Computed values

According to r2SCAN on HSE06 geometries, Ag on Mg's site in MgO [Fm-3m] (charge 0, spin 1/2, about D4h symmetry, nucleus: Mg with 6 O at 2.09 to 2.13 Å, 2.99 Å from the atom with the most spin, mean of 8 alike) has a quadrupole coupling eQVzz/h of ²⁵Mg of 1.74 MHz and a net spin on the atom (in its Voronoi cell) of -0.002 electrons.